First-principles data

Q: What does r2SCAN molecular dynamics give for the recoil ejection of Al from the surface of bare α-Al2O3(0001) (kick 25° from the outward normal at a random open azimuth to the Al atom, which has 3 Al-O bonds to the surface and is outermost, 1.37 nm² cell at 0 K, one trajectory after a recoil of 18.42 eV)?
A: The out-of-plane kinetic energy of the aluminum atom at 52.48 fs is 2.43 eV and the out-of-plane kinetic energy of the aluminum atom at 64.92 fs is 1.95 eV.

Task: estimate the r2SCAN molecular dynamics result for the recoil ejection of Al from the surface of bare (100) face of Al (kick 50° from the outward normal at a random open azimuth to the Al atom, which has 8 Al-Al bonds to the surface and is outermost, 1.27 nm² cell at 0 K, one trajectory after a recoil of 7.923 eV).
Answer: out-of-plane kinetic energy of the aluminum atom at 10.91 fs 3.12 eV, out-of-plane kinetic energy of the aluminum atom at 21.13 fs 3.17 eV, out-of-plane kinetic energy of the aluminum atom at 31.61 fs 3.17 eV, out-of-plane kinetic energy of the aluminum atom at 42.28 fs 2.87 eV, out-of-plane kinetic energy of the aluminum atom at 54.71 fs 2.46 eV and out-of-plane kinetic energy of the aluminum atom at 66.2 fs 2.01 eV